ScCoRhSn (F-43m), double counting: fixed, bands: r2scan, kelvin: 600 by r2SCAN+DMFT at 600 K with a fixed double counting => magnetic ions' share of the states at the poorer edge of the gap by DMFT, taken as 0 if there is no gap or a wide band sets it 0.00 %
V4MnFe2 (Cmmm) by r2SCAN => magnetic moment 0.2 μB/atom
NbFe2 (Fd-3m) by r2SCAN+rVV10 => magnetic moment 1.5 μB/atom
wurtzite magnesium monoxide (P63mc) by r2SCAN => magnetic moment 0.0 μB/atom